DFT results

r²SCAN+rVV10 gives RbCo₂TeO₆ (Ama2) a largest atomic magnetic moment of 2.55 Bohr magnetons, a magnetisation μ0M of 0.00 T and an energy gain of the FM state over the most stable alternative spin configuration of -1 meV per magnetic atom. r²SCAN predicts that PbAu₂(CN)₄ (P4/mmm) has a volume of 18 Å3/atom.